1. amorphous InGaZnO4 with a low mass density of 5.24 g cm⁻³, Ga atom (bonded to 4 O; 2.53 Å from the defect) at an O vacancy holding one H (charge -1; as H on metal; the missing O was bonded to 2 Ga and 1 Zn; nearest metals Ga at 1.4 Å, Ga at 1.4 Å, Zn at 1.9 Å, Ga at 3.8 Å and In at 3.8 Å): LAK on r²SCAN geometries (remark: such values missed their lab check; a learned potential made the glass; metals trap two of the electrons, and in HSE06 such forms are almost never as stable as charge +1) C_Q(⁷¹Ga) -15.6 MHz